w-GaN:Sc with Sc at 25% of cation sites ((0001) epitaxial film, biaxial strain of +3%, alloy modelled by one Ga36Sc12N48 SQS, spatially uniform P reversal passing through hexagonal BN-like layers) was studied in r2SCAN+rVV10, where its spontaneous polarization (half the charge switched along c) equals 106.5 μC/cm², its mean travel of the anions relative to the cations equals 1.048 Å and its effective charge of an anion over its travel equals -3.14 e.
Within r2SCAN, GaN (wurtzite) ((0001) film with εxx = εyy = -2% in the film plane, all dipoles reversed together via the layered hexagonal structure) is found to have a spontaneous polarization (half the charge switched along c) of 142.0 μC/cm².
wurtzite-type ZnO with magnesium on 25% of the cation sites, segregated to every second (0001) plane (no applied stress, Zn36Mg12O48 supercell, polarization reversed uniformly by way of the layered hexagonal phase) was studied in r2SCAN, where its spontaneous polarization (half the charge switched along c) equals 82.7 μC/cm².
Within LDA, w-GaN:B with B at 8.33% of cation sites ((0001) epitaxial film, biaxial strain of -3%, alloy modelled by one Ga44B4N48 SQS, spatially uniform P reversal passing through hexagonal BN-like layers) is found to have a spontaneous polarization (half the charge switched along c) of 154.0 μC/cm².
wurtzite Al0.75Sc0.25N doped with O (6.25% of anion sites), charge-compensated by cation vacancies (2.08% of cation sites) (zero external stress, single Al35Sc12N45O3 SQS cell, concerted ferroelectric switching via layered hexagonal geometry) was studied in r2SCAN+rVV10, where its spontaneous polarization (half the charge switched along c) equals 112.6 μC/cm², its mean travel of the anions relative to the cations equals 1.078 Å and its effective charge of an anion over its travel equals -2.93 e.
wurtzite GaN with Y on 8.33% of the cation sites ((0001) film at +2% biaxial strain, one quasi-random Ga44Y4N48 cell, uniform polarization reversal through the layered hexagonal structure) was studied in r2SCAN, where its spontaneous polarization (half the charge switched along c) equals 118.7 μC/cm².
w-Al0.67Sc0.33N:Y with Y at 12.5% of cation sites (zero external stress, single Al26Sc16Y6N48 SQS cell, concerted ferroelectric switching via layered hexagonal geometry) was studied in r2SCAN+rVV10, where its spontaneous polarization (half the charge switched along c) equals 94.3 μC/cm², its mean travel of the anions relative to the cations equals 0.945 Å and its effective charge of an anion over its travel equals -3.06 e.
Within r2SCAN+rVV10, w-GaN:B with B at 4.17% of cation sites ((0001) epitaxial film, biaxial strain of 0%, alloy modelled by one Ga46B2N48 SQS, spatially uniform P reversal passing through hexagonal BN-like layers) is found to have a spontaneous polarization (half the charge switched along c) of 136.5 μC/cm², a mean travel of the anions relative to the cations of 1.267 Å and an effective charge of an anion over its travel of -2.97 e.
wurtzite GaN with Zn on 4.17% of the cation sites and O on 4.17% of the anion sites (stress-free, one quasi-random Ga46Zn2N46O2 cell, uniform polarization reversal through the layered hexagonal structure) was studied in PBEsol, where its spontaneous polarization (half the charge switched along c) equals 131.5 μC/cm².
w-Al0.67Sc0.33N:B with B at 16.7% of cation sites ((0001) epitaxial film, biaxial strain of +1%, alloy modelled by one Al24Sc16B8N48 SQS, spatially uniform P reversal passing through hexagonal BN-like layers) was studied in r2SCAN+rVV10, where its spontaneous polarization (half the charge switched along c) equals 94.1 μC/cm², its mean travel of the anions relative to the cations equals 0.856 Å and its effective charge of an anion over its travel equals -3.02 e.
w-Ga0.75Sc0.25N:Al with Al at 33.3% of cation sites (zero external stress, single Ga20Al16Sc12N48 SQS cell, concerted ferroelectric switching via layered hexagonal geometry) was studied in PBEsol, where its spontaneous polarization (half the charge switched along c) equals 119.7 μC/cm².
Within r2SCAN+rVV10, wurtzite GaN with Sc on 33.3% of the cation sites, with the dopants confined to every second basal plane (stress-free, Ga32Sc16N48 cell, uniform polarization reversal through the layered hexagonal structure) is found to have a spontaneous polarization (half the charge switched along c) of 118.0 μC/cm², a mean travel of the anions relative to the cations of 1.215 Å and an effective charge of an anion over its travel of -2.98 e.
w-AlN:Sc with Sc at 41.7% of cation sites ((0001) epitaxial film, biaxial strain of +3%, alloy modelled by one Al28Sc20N48 SQS, spatially uniform P reversal passing through hexagonal BN-like layers) was studied in r2SCAN+rVV10, where its spontaneous polarization (half the charge switched along c) equals 70.1 μC/cm², its mean travel of the anions relative to the cations equals 0.644 Å and its effective charge of an anion over its travel equals -3.20 e.
w-AlN:B with B at 4.17% of cation sites ((0001) epitaxial film, biaxial strain of +2%, alloy modelled by one Al46B2N48 SQS, spatially uniform P reversal passing through hexagonal BN-like layers) was studied in PBEsol, where its spontaneous polarization (half the charge switched along c) equals 126.2 μC/cm².
Mg,O-codoped wurtzite Al0.75Sc0.25N with 2.08% of the cation sites occupied by Mg and 2.08% of the anion sites by O (zero external stress, single Al35Sc12MgN47O SQS cell, concerted ferroelectric switching via layered hexagonal geometry) was studied in r2SCAN, where its spontaneous polarization (half the charge switched along c) equals 116.6 μC/cm².
polar orthorhombic (Pca21) HfO2 (stress-free, uniform polarization reversal through the tetragonal structure) was studied in r2SCAN+rVV10, where its spontaneous polarization (half the charge switched along c) equals 53.9 μC/cm², its mean travel of the anions relative to the cations equals 0.572 Å and its effective charge of an anion over its travel equals -1.95 e.
Within r2SCAN+rVV10, wurtzite GaN with Gd on 8.33% of the cation sites ((0001) film at -3% biaxial strain, one quasi-random Ga44Gd4N48 cell, uniform polarization reversal through the layered hexagonal structure) is found to have a spontaneous polarization (half the charge switched along c) of 140.6 μC/cm², a mean travel of the anions relative to the cations of 1.385 Å and an effective charge of an anion over its travel of -2.88 e.
wurtzite AlN doped with O (12.5% of anion sites), charge-compensated by cation vacancies (4.17% of cation sites) (no applied stress, Al46N42O6 supercell, polarization reversed uniformly by way of the layered hexagonal phase) was studied in r2SCAN+rVV10, where its spontaneous polarization (half the charge switched along c) equals 127.1 μC/cm², its mean travel of the anions relative to the cations equals 1.158 Å and its effective charge of an anion over its travel equals -2.83 e.
wurtzite GaN with Y on 33.3% of the cation sites ((0001) film at +3% biaxial strain, one quasi-random Ga32Y16N48 cell, uniform polarization reversal through the layered hexagonal structure) was studied in PBEsol, where its spontaneous polarization (half the charge switched along c) equals 90.0 μC/cm².
w-GaN:B with B at 16.7% of cation sites ((0001) epitaxial film, biaxial strain of +1%, alloy modelled by one Ga40B8N48 SQS, spatially uniform P reversal passing through hexagonal BN-like layers) was studied in PBEsol, where its spontaneous polarization (half the charge switched along c) equals 139.6 μC/cm².
w-Al0.67Sc0.33N:B with B at 8.33% of cation sites (zero external stress, single Al28Sc16B4N48 SQS cell, concerted ferroelectric switching via layered hexagonal geometry) was studied in r2SCAN, where its spontaneous polarization (half the charge switched along c) equals 100.2 μC/cm².
Within r2SCAN+rVV10, w-AlN:Sc with Sc at 8.33% of cation sites ((0001) epitaxial film, biaxial strain of 0%, alloy modelled by one Al44Sc4N48 SQS, spatially uniform P reversal passing through hexagonal BN-like layers) is found to have a spontaneous polarization (half the charge switched along c) of 129.3 μC/cm², a mean travel of the anions relative to the cations of 1.155 Å and an effective charge of an anion over its travel of -2.98 e.
Within r2SCAN, wurtzite Al0.75Sc0.25N with B on 8.33% of the cation sites ((0001) film at +3% biaxial strain, one quasi-random Al32Sc12B4N48 cell, uniform polarization reversal through the layered hexagonal structure) is found to have a spontaneous polarization (half the charge switched along c) of 105.7 μC/cm².
w-AlN:Y with Y at 8.33% of cation sites (zero external stress, single Al44Y4N48 SQS cell, concerted ferroelectric switching via layered hexagonal geometry) was studied in r2SCAN+rVV10, where its spontaneous polarization (half the charge switched along c) equals 126.9 μC/cm², its mean travel of the anions relative to the cations equals 1.159 Å and its effective charge of an anion over its travel equals -2.98 e.
w-Al0.67Sc0.33N:Y with Y at 8.33% of cation sites ((0001) epitaxial film, biaxial strain of +1%, alloy modelled by one Al28Sc16Y4N48 SQS, spatially uniform P reversal passing through hexagonal BN-like layers) was studied in r2SCAN+rVV10, where its spontaneous polarization (half the charge switched along c) equals 94.1 μC/cm², its mean travel of the anions relative to the cations equals 0.925 Å and its effective charge of an anion over its travel equals -3.07 e.
polar orthorhombic (Pca21) Hf0.5Zr0.5O2 ((001)-oriented film at +3% epitaxial strain, biaxial, one Hf16Zr16O64 special quasirandom structure, uniform switching through the t-phase) was studied in r2SCAN (remark: not checked against measurements; the tetragonal structure is no minimum here, so the path may pass by others), where its spontaneous polarization (half the charge switched along c) equals 37.4 μC/cm².
w-GaN:Sc with Sc at 8.33% of cation sites ((0001) epitaxial film, biaxial strain of -2%, alloy modelled by one Ga44Sc4N48 SQS, spatially uniform P reversal passing through hexagonal BN-like layers) was studied in r2SCAN+rVV10, where its spontaneous polarization (half the charge switched along c) equals 139.0 μC/cm², its mean travel of the anions relative to the cations equals 1.340 Å and its effective charge of an anion over its travel equals -2.91 e.
Within LDA, w-ZnO:Mg with Mg at 33.3% of cation sites ((0001) epitaxial film, biaxial strain of +1%, alloy modelled by one Zn32Mg16O48 SQS, spatially uniform P reversal passing through hexagonal BN-like layers) is found to have a spontaneous polarization (half the charge switched along c) of 80.1 μC/cm².
Within r2SCAN+rVV10, wurtzite Al0.75Sc0.25N with Gd on 16.7% of the cation sites (stress-free, one quasi-random Al28Sc12Gd8N48 cell, uniform polarization reversal through the layered hexagonal structure) is found to have a spontaneous polarization (half the charge switched along c) of 102.6 μC/cm², a mean travel of the anions relative to the cations of 1.056 Å and an effective charge of an anion over its travel of -3.01 e.
Within r2SCAN, wurtzite AlN with Sc on 25% of the cation sites (stress-free, one quasi-random Al36Sc12N48 cell, uniform polarization reversal through the layered hexagonal structure) is found to have a spontaneous polarization (half the charge switched along c) of 117.3 μC/cm².
GaN (wurtzite), Sc content 16.7% of all cation sites, adjacent basal planes filled in turn by Sc (no applied stress, Ga40Sc8N48 supercell, polarization reversed uniformly by way of the layered hexagonal phase) was studied in r2SCAN, where its spontaneous polarization (half the charge switched along c) equals 127.1 μC/cm².
wurtzite GaN:Sc with 50% cation substitution and Sc columns running along the c axis (no applied stress, Ga24Sc24N48 supercell, polarization reversed uniformly by way of the layered hexagonal phase) was studied in r2SCAN, where its spontaneous polarization (half the charge switched along c) equals 104.3 μC/cm².